DFT results

We ran PBEsol on C11b Ti$_2$Pd ((110) in-plane biaxial strain of +1.5%) (remark: without LO-TO splitting) and found that its top optical phonon is 310 cm-1.
When ordered Ge$_{0.8}$Sn$_{0.2}$ [R3m] is calculated with PBEsol (remark: without LO-TO splitting), the top optical phonon is 270 cm-1.
We ran PBEsol on SrZrO3 [Pnma] (remark: without LO-TO splitting) and found that its top optical phonon is 776 cm-1.
When Ag3 Hg2 [C2/m] is calculated with r2SCAN (remark: without LO-TO splitting), the top optical phonon is 119 cm-1.
When La2 Rh1 Se1 [R$\bar{3}$m] is calculated with PBEsol (remark: without LO-TO splitting), the top optical phonon is 154 cm-1.
When Rh2 Ta1 Zr1 [P4/mmm] is calculated with PBEsol (remark: without LO-TO splitting), the top optical phonon is 190 cm-1.
We ran r2SCAN on Cd5Se3Te2 [R3m] (-1.5% uniaxial strain along [0001]) (remark: without LO-TO splitting) and found that its top optical phonon is 195 cm-1.
We ran r2SCAN+D3(BJ) on Bi1 O3 Y1 [R$\bar{3}$] (remark: without LO-TO splitting) and found that its top optical phonon is 571 cm-1.
We ran r2SCAN on Ba1 Ca2 Ge2 Sr1 [Pmn2$_1$] (in the BaSrCa$_2$Sn$_2$ lattice) (remark: without LO-TO splitting) and found that its top optical phonon is 164 cm-1.
We ran PET-MAD-S 1.6 (machine-learned potential) on epsilon-Ag$_3$Sn [Pmmn] (uniaxially strained by +0.75% along [010]) (remark: without LO-TO splitting) and found that its top optical phonon is 151 cm-1.
We ran r2SCAN on Al2 Be2 N1 P5 Si2 [P1] (uniaxially strained by -3.6% along [100]) (remark: without LO-TO splitting) and found that its top optical phonon is 691 cm-1.
We ran SevenNet-l3i5 (machine-learned potential) on La2Ag2O5 [C2/m] (-4.5% biaxial strain in the (100) plane) (remark: without LO-TO splitting) and found that its top optical phonon is 626 cm-1.